{"formula": "Al3MoO6", "sg": "Ia-3", "xc": "r2SCAN+U", "G [GPa]": 80, "elastic modulus (E) [GPa]": 210}
{"formula": "Na7AgPd4Te7Se", "sg": "Cm", "xc": "r2SCAN+rVV10", "bulk modulus B [GPa]": 33}
{"formula": "Li2BiIO5", "sg": "P3", "xc": "r²SCAN", "net magnetic moment μ [μ_B/atom]": 0.00}
{"formula": "karelianite (V2O3)", "xc": "r²SCAN", "remark": "the magnetic order is undecided", "largest site-resolved magnetic moment [μB]": 1.37, "saturation magnetization [T]": 0.00, "Fermi-level spin polarization magnitude [%]": 0.00, "experiment": "ordered moment 1.2 μB (for V)"}
{"formula": "KLaVWO6", "sg": "R-3", "xc": "HSE06", "largest site-resolved magnetic moment [μB]": 2.10, "energy change from FM to the most stable non-FM ordering [meV per magnetic atom]": -35.9}
{"formula": "Zn2Co3ReAsS7", "sg": "P-43m", "xc": "r²SCAN", "formation energy per atom [eV atom⁻¹]": -0.57}
{"formula": "FeCoGe2", "sg": "Cmmm", "xc": "r²SCAN", "largest site-resolved magnetic moment [μB]": 2.03, "saturation magnetization [T]": 0.29, "Fermi-level spin polarization magnitude [%]": 24, "energy change from FM to the most stable non-FM ordering [meV per magnetic atom]": -16.2}
{"formula": "Rb2PdSe2", "sg": "Immm", "xc": "HSE06", "theoretical band gap [eV]": 1.83}
{"formula": "ordered Mg0.5Zn0.5Te (102) surface", "sg": "I-42d", "xc": "r²SCAN", "E_surf [J/m^2]": 0.34}
{"formula": "Ca2Pt2O5", "sg": "P21/m", "xc": "r²SCAN", "V/N [Å³/atom]": 12.4}
{"formula": "Au3AlO4", "sg": "Cccm", "xc": "HSE06", "theoretical band gap [eV]": 0.59}
{"formula": "La3InO6", "sg": "Cmc21", "xc": "r²SCAN", "V/N [Å³/atom]": 16.4}
{"formula": "Ba6Bi2O11", "sg": "P1", "xc": "r²SCAN", "V/N [Å³/atom]": 19.4}
{"formula": "BaAu3GaS4", "sg": "Pna21", "xc": "r²SCAN", "V/N [Å³/atom]": 25.8}
{"formula": "Cr2(OH)3Cl3", "sg": "Cm", "xc": "r2SCAN+U", "theoretical band gap [eV]": 2.57}
{"formula": "Li2V3O5", "sg": "P42/m", "xc": "HSE06", "net magnetic moment μ [μ_B/atom]": 0.00}
{"formula": "CaCl2F8", "sg": "P4/mcc", "xc": "diffusion Monte Carlo on cohesion (with LDA's fixed nodes)", "diffusion Monte Carlo cohesive energy [eV atom⁻¹]": 2.41}
{"formula": "KCuFe2Se4·H2O", "sg": "P41", "xc": "r²SCAN", "largest site-resolved magnetic moment [μB]": 3.41, "saturation magnetization [T]": 0.00, "energy change from FM to the most stable non-FM ordering [meV per magnetic atom]": -386}
{"formula": "Nd2TiVO6", "sg": "P2/c", "xc": "r²SCAN", "formation energy per atom [eV atom⁻¹]": -3.38}
{"formula": "YMoSe3", "sg": "C2/m", "xc": "r2SCAN+rVV10", "formation energy per atom [eV atom⁻¹]": -1.26}
{"formula": "CuAuS", "sg": "Cmcm", "xc": "r²SCAN", "formation energy per atom [eV atom⁻¹]": -0.14}
{"formula": "TiNb2O3", "sg": "P4/mmm", "xc": "r²SCAN", "G [GPa]": 149, "elastic modulus (E) [GPa]": 372}
{"formula": "Cu2ZrGeO6", "sg": "I4/mmm", "xc": "r²SCAN", "formation energy per atom [eV atom⁻¹]": -1.63}
{"formula": "FeCrTe5", "sg": "P21/c", "xc": "r2SCAN+rVV10", "remark": "the magnetic order is undecided", "net magnetic moment μ [μ_B/atom]": 0.43}